formula	space group	system	method	remark	result
breithauptite (nickel antimonide)	-	-	DFT-PBE	-	density of electronic states g(E) within roughly 0.2 eV on either side of the Fermi level 0.542 states/eV per atom; ⟨vF⟩ 5.985 10⁵ m/s; free-carrier plasma energy averaged over all directions 6.204 eV; in-plane Drude plasma frequency 6.373 eV; c-axis Drude plasma frequency 5.853 eV; orientation-averaged ρλ product 9.872 10⁻¹⁶ Ω m²
palmierite-type strontium orthovanadate	-	-	DFT-r2SCAN	doubtful	directional harmonic mean hole mass ⟨1/mh*⟩⁻¹ 2.211 mₑ
ZrPtS4	-	sheet, -2% uniaxial strain in its plane, at right angles to a shortest lattice vector	DFT (LDA)	-	VBM depth below vacuum 5.94 eV
RuCoNiSi6	Imm2	-	DFT-PBE	-	density of electronic states g(E) within roughly 0.2 eV on either side of the Fermi level 0.376 states/eV per atom
HgCuSTe	P3m1, no. 156	-	DFT (LDA)	without LO-TO splitting	top zone-centre optical mode 324 cm⁻¹
CsF	Fm-3m	on the lattice of TlF	DFT-r2SCAN	-	CBM effective mass 0.50 mₑ
Au8O3S	P-42m, no. 111	biaxially strained by +0.8% in the (001) plane	DFT-PBEsol	-	V/N 18.7 Å3/atom
CuAu-ordered Ga0.5Al0.5As	P-4m2, no. 115	-	DFT-PBE	-	calculated Eg 0.87 eV